Computed values

1. Ru4ThBaB4 (F222, No. 22): r2SCAN magnetic moment 0.00 μB per atom
2. NpGdO4 (P4/mmm, No. 123): r2SCAN (remark: the magnetic order is undecided) magnetic moment 1.50 μB per atom
3. PrAgAl3 (I4mm): r2SCAN (remark: 4f moments left out) magnetic moment 0.00 μB per atom
4. Pd13Ca3Sb2 (Cmmm, No. 65): r2SCAN magnetic moment 0.00 μB per atom
5. Ir4Rh6Os (C2/m, No. 12): r2SCAN magnetic moment 0.00 μB per atom
6. Al2W4Ti2C5 (R3m, No. 160): r2SCAN magnetic moment 0.00 μB per atom
7. Ni4GaGe3 (P21/m): r2SCAN magnetic moment 0.00 μB per atom
8. ThOCl (R-3m, No. 166): r2SCAN+rVV10 magnetic moment 0.00 μB per atom
9. RhNiSi (P-62m, No. 189): r2SCAN magnetic moment 0.00 μB per atom
10. AlLa3 (Pm-3m, No. 221): PBE magnetic moment 0.00 μB per atom
11. PbGeS2 (P2_1/m, No. 11): vdW-DF3-opt2 magnetic moment 0.00 μB per atom
12. ThLaB2C2 (P2/m, No. 10): r2SCAN magnetic moment 0.00 μB per atom
13. magnesium indium selenide (Imma, No. 74): HSE06+D3 magnetic moment 0.00 μB per atom
14. titanium nitride iodide (R-3m, No. 166): r2SCAN+D4 magnetic moment 0.00 μB per atom
15. Sc2NBr2 (R-3m, No. 166): rev-vdW-DF2 magnetic moment 0.00 μB per atom
16. TmNiIn (P-62m): r2SCAN (remark: 4f moments left out) magnetic moment 0.00 μB per atom
17. Sc2CuPTe2 (R3m, No. 160): r2SCAN+rVV10 magnetic moment 0.00 μB per atom
18. Zr2KTeS3 (I4/mmm, No. 139): r2SCAN+rVV10 magnetic moment 0.00 μB per atom
19. sodium bismuth fluoride (P4/mmm, No. 123): r2SCAN magnetic moment 0.00 μB per atom
20. PrNiBC (P4/nmm): r2SCAN (remark: 4f moments left out) magnetic moment 0.00 μB per atom
21. Pt2Ca5As (Cmcm, No. 63): r2SCAN magnetic moment 0.00 μB per atom
22. Ga2CdSe2S2 (P2_1, No. 4): HSE06+D3 magnetic moment 0.00 μB per atom
23. Pt2BaRaP2 (P-3m1, No. 164): r2SCAN magnetic moment 0.00 μB per atom
24. Ga2Ir2Ba (I4/mmm, No. 139): PBE magnetic moment 0.00 μB per atom